the reaction Rh(EtCp)(chd)* → Rh(EtCp)* + chd* on Rh(100) (chd: 1,3-cyclohexadiene) was studied in rev-vdW-DF2 (remark: this method puts whole depositions too far uphill), where its reaction energy E_rxn, non-interacting separate adsorbates equals -2.67 eV.